{"compound": "ILiPbSe", "space_group": "R3m", "method": "PBEsol", "minimum optical phonon frequency ω_min at the Γ point (imaginary modes negative) [1/cm]": 55.37, "mean electronic dielectric constant ε∞": 7.984, "n_avg (long-wavelength limit, mean over directions)": 2.825}
{"compound": "3R-MoS2", "space_group": "R3m", "system": "+1.2% shear strain between [1-100] and [0001]", "method": "r2SCAN+D3(BJ)", "minimum optical phonon frequency ω_min at the Γ point (imaginary modes negative) [1/cm]": 288.8}
{"compound": "CuAlGaS3Br", "space_group": "Cm", "system": "+3% shear strain between [001] and [010]", "method": "r2SCAN", "theoretical band-gap energy [eV]": 1.50}
{"compound": "Cs2Sb2OTe3", "space_group": "P1", "method": "PBEsol", "remark": "without LO-TO splitting", "top zone-centre optical mode [1/cm]": 524}
{"compound": "LaPt2SrZn2", "space_group": "P-3m1", "method": "HSE06", "elastic constant C11 [GPa]": 96.74, "elastic constant C12 [GPa]": 102.5, "elastic constant C13 [GPa]": 43.21, "elastic constant C33 [GPa]": 66.47, "elastic constant C44 [GPa]": 19.85}
{"compound": "ordered In0.5Ga0.5Br3", "space_group": "C2", "method": "optB88-vdW", "theoretical band-gap energy [eV]": 2.02}
{"compound": "MgBePH", "space_group": "P3m1", "method": "LDA", "remark": "doubtful: it includes the strain energy of another functional's geometry", "enthalpy of formation [eV atom⁻¹]": -0.38}
{"compound": "AsB2N", "space_group": "P-4m2", "method": "HSE06", "volume [Å^3/atom]": 9.4}
{"compound": "In2N3Sc", "space_group": "P3m1", "system": "+2% biaxial strain in the (0001) plane", "method": "r2SCAN", "out-of-plane strain normal to (0001) [%]": -1.426}
{"compound": "RbAgTiF6", "space_group": "P312", "method": "r2SCAN", "mean electronic dielectric constant ε∞": 2.177, "n_avg (long-wavelength limit, mean over directions)": 1.476}
{"compound": "InAlGa2P3As", "space_group": "Pm", "method": "r2SCAN-L", "enthalpy of formation [eV atom⁻¹]": -0.48}
{"compound": "Rb2PbZnF6", "space_group": "Fm-3m", "system": "on the lattice of Rb2CdZnF6", "method": "HSE06", "theoretical band-gap energy [eV]": 5.39}
{"compound": "Cd2MgTe6Zn3", "space_group": "P3m1", "method": "PBEsol", "remark": "without LO-TO splitting", "top zone-centre optical mode [1/cm]": 277}
{"compound": "HfMoS3Te", "space_group": "P3m1", "system": "+1.6% biaxial strain in the (0001) plane", "method": "rVV10", "minimum optical phonon frequency ω_min at the Γ point (imaginary modes negative) [1/cm]": 22.23}
{"compound": "P2Zn", "space_group": "I4122", "method": "PET-MAD-S 1.6 (machine-learned potential)", "elastic constant C44 [GPa]": 50.24, "Hill-averaged Poisson ratio": 0.225}
{"compound": "HfTiSi", "space_group": "I4/mmm", "method": "HSE06", "average DOS within approximately ±0.2 eV of the Fermi level [states/eV per atom]": 0.695}